## Ba3LaRu2O9 [P63/mmc], Rh substituting for Ru, 1 in 4
r2SCANh results
theoretical energy gap between occupied and unoccupied states: 0.348 eV
net magnetic moment of the simulation cell (spin only): 7 Bohr magnetons
maximum atom-resolved spin moment: 1.626 Bohr magnetons

## (10-10) Ba2YS3 surface [P-3m1], 14.4 Å thick film
LDA results
WF: 2.07 eV